MnNi3 in I4/mmm | r²SCAN (remark: not the ground state; doubtful: it includes the strain energy of another functional's geometry) | formation enthalpy -0.13 eV/atom